amorphous SiO2 with 4.1 OH per nm², reaction O-H* + AlMe2(OiPr) → O-AlMe(OiPr)* + CH4 (first ligand exchange), 1.45 nm² cell | r²SCAN+rVV10 (remark: one patch of a glass that a learned potential made; the reference surface relaxed to a lower form) | R(H-C) in the transition-state geometry, new bond: 1.56 Å | R(Al-O) in the transition-state geometry, new bond: 1.82 Å | transition-state interatomic distance of the O–H bond broken in the reaction: 1.09 Å | transition-state interatomic distance of the Al–C bond broken in the reaction: 2.06 Å | lower bound on the TS imaginary frequency: 462 cm⁻¹